DFT results

DD-r2SCAN run on baddeleyite-type hafnium dioxide, tungsten at the hafnium position, net spin 2 μB at charge 0 and 3 μB at charge -1 (remark: such values missed their lab check) finished: relaxation energy (charge 0, from the geometry of charge -1) = 1.43 eV, Huang Rhys factor (charge 0, from the geometry of charge -1) = 38, effective phonon energy (charge 0, along the 0/-1 configuration coordinate) = 33 meV, relaxation energy (charge -1, from the geometry of charge 0) = 1.44 eV, Huang Rhys factor (charge -1, from the geometry of charge 0) = 48, effective phonon energy (charge -1, along the 0/-1 configuration coordinate) = 26 meV